Calculated properties

Compound  Space group  Functional  Result
Ba3FeGe5O14  C2  HSE06  theoretical least direct gap 1.89 eV
Sr2SnSe3  P-3m1  r2SCAN+rVV10  volume 29.5 Å³ per atom